First-principles data

We ran transition-state theory on optB88-vdW//r²SCAN+rVV10 on isopropoxodimethylaluminium adsorbed on a full inhibitor layer of bis(dimethylamino)dimethylsilane (bound by SiMe2(NMe2)2 + H* → SiC4H12N* + C2H7N; 2.1 per nm²) on amorphous SiO2 with 4.1 OH per nm² (1.45 nm² cell) (remark: not checked against measurements; one patch of a glass that a learned potential made; the slab has a lower form; with estimated vibrations) and found that its Arrhenius parameter Ea of molecular desorption at 250 °C is 1.36 eV, its log10 of the first-order rate constant for molecular desorption in s⁻¹ at 150 °C is 4.4, its log10 of the first-order rate constant for molecular desorption in s⁻¹ at 250 °C is 7.5 and its log10 of the first-order rate constant for molecular desorption in s⁻¹ at 350 °C is 9.6.